We ran r2SCAN+SOC on a neutral Sc vacancy (site 1 of 2) in Sc6Ge2PTe3 (C2/m) (36-atom cell) and found that its density of states within about 0.4 eV of the Fermi level is 0.228 states/eV per atom.
We ran r2SCAN meta-GGA on Zn substituting for Cu in TaNb4Cu4Si4 (I4/m) (1 in 8) and found that its density of states within about 0.4 eV of the Fermi level is 0.296 states/eV per atom.